{"formula": "tetragonal thorium oxide telluride", "sg": "P4/nmm", "xc": "r2SCAN", "bulk modulus [GPa]": 35}